Calculated properties

1. Ba4BiI5 (Immm), neutral I vacancy (4-fold site), 30-atom cell: GGA-PBEsol (remark: doubtful) net spin moment of the cell 0.497 μB, largest spin moment on one atom 0.020 μB
2. ordered Hf0.5Zr0.5Ge (R-3m, rhombohedral), neutral hafnium vacancy, 52-atom cell: r²SCAN mean outward shift of the defect site's first shell of neighbours -0.093 Å, largest shift of a host atom 0.094 Å
3. SrCaMnSe3 (Cmcm, orthorhombic), silver-on-manganese substitution, 1 in 6: HSE (remark: not the ground state; doubtful: it includes the strain energy of another functional's geometry) substitution energy 2.37 eV
4. InCu3O2 (Cmce, orthorhombic), (110) surface plane, 11.4 Å film: GAM calculated smallest direct gap 0.569 eV
5. YbCeSe3 (Cmcm, orthorhombic), (110) surface plane, 7.6 Å film: PET-OMat-S (machine-learned potential) surface energy 0.66 J/m²
6. AgNiSO4F (P-1, triclinic): r²SCAN largest spin moment on one atom 1.721 μB
7. Nb2Pt3 (Immm, orthorhombic), (001) surface plane, 7.1 Å film: r2SCAN+SOC calculated band gap 0.00 eV
8. Mg6Y6Rh2Ag2ZnAu (P-6): DFT-LDA (remark: doubtful: it includes the strain energy of another functional's geometry) energy of mixing from Mg3Y3RhAgZn and Mg3Y3RhAgAu in the P-6 structure 2.484 meV/atom
9. CaCo2P2 (P4/nmm, tetragonal), (100) surface plane, 7.7 Å film: r²SCAN work function 3.91 eV
10. Ba3ScHf2O9 (P-3m1, trigonal), tin-on-hafnium substitution, 1 in 4: vdW-DF-C09 density of states within about 0.4 eV of the Fermi level 0.592 states/eV per atom
11. CdHg2Te3 (P3m1, trigonal): r²SCAN lattice constant a 4.647 Å, lattice constant c 22.75 Å
12. NbSn4S6Se4 (P3m1, trigonal): optB88-vdW density of states within about 0.4 eV of the Fermi level 0.186 states/eV per atom
13. RePt3Fe4 (Fmm2, orthorhombic): r²SCAN (remark: not the ground state; doubtful: it includes the strain energy of another functional's geometry) formation energy -0.02 eV per atom
14. Ta4RhCo (P4/mcc, tetragonal): PET-OMat-S (machine-learned potential) shear modulus (Hill average) 64.10 GPa, Young's modulus (Hill average) 175.1 GPa, elastic constant C11 310.9 GPa, elastic constant C12 203.9 GPa, elastic constant C13 145.3 GPa, elastic constant C33 345.5 GPa
15. Ba2As (I4/mmm, tetragonal), lead-on-arsenic substitution, 1 in 10: HISS density of states within about 0.4 eV of the Fermi level 0.361 states/eV per atom
16. Ba2Cu2CoO2Se2 (I4/mmm, tetragonal): HSE magnetic moment 0.33 μB per atom
17. BeHgS2 (R3m, rhombohedral), (11-20) surface plane, 7.5 Å film: GGA-PBEsol ionization energy 5.95 eV
18. AuAg4In (P3m1, trigonal), (11-20) surface plane, 7.4 Å film: r²SCAN mean distance to the nearest neighbour 2.796 Å, distance between the film's outermost nuclei 6.857 Å, shortest distance between two atoms 2.657 Å
19. CaSi2O5 (P-1), Sb substituting for Si (site 5 of 5), 1 in 8: SCAN+rVV10 (remark: doubtful: it includes the strain energy of another functional's geometry) substitution energy 7.43 eV
20. Nb4V2Mo3 (P-3m1, trigonal), (10-10) surface plane, 15.5 Å film: r²SCAN density of states within about 0.2 eV of the Fermi level 1.035 states/eV per atom
21. MgAl2O4 spinel (Fd-3m, cubic), bismuth-on-magnesium substitution, 1 in 8: optB88-vdW (remark: doubtful: it includes the strain energy of another functional's geometry) substitution energy 8.99 eV
22. CrFe2GaC (P4/mmm, tetragonal): r²SCAN density of states within about 0.4 eV of the Fermi level 0.664 states/eV per atom, spin polarisation near the Fermi level -30.27 %, largest spin moment on one atom 2.234 μB
23. Zr2TiGeO8 (Imm2), (100) surface, 9.9 Å film: GGA-PBEsol calculated band gap 1.65 eV
24. Mo2CoNi (I4/mmm, tetragonal), neutral molybdenum on the cobalt site, 32-atom cell: HSE density of states within about 0.4 eV of the Fermi level 0.518 states/eV per atom, spin polarisation near the Fermi level 10.94 %, largest spin moment on one atom 1.824 μB